Task: estimate the HSE06@PBE result for a two-dimensional (2D) nanosheet of Mg2ZnCl6 [No. 12] (1L).
Answer: calculated min. direct gap 6.384 eV

Task: estimate the PBE+D3(BJ) result for the (0001) surface of lonsdaleite (C) [P63/mmc] (12.5 Å film, hydrogen-capped).
Answer: calculated min. direct gap 2.353 eV
In experiments on bulk C (diamond, Fd-3m), the smallest direct gap is 7.3 eV (298 K).

Q: What does PBE+D3(BJ) give for a two-dimensional (2D) nanosheet of Janus SnSSe [No. 156] (1L)?
A: The calculated min. direct gap is 1.397 eV.

Q: What does HSE06@PBE give for a two-dimensional (2D) nanosheet of molybdomenite (lead selenite) (2L)?
A: The calculated min. direct gap is 4.322 eV.
Experimentally, bulk PbSeO3 (P21/m) has a band gap of 3.17 eV.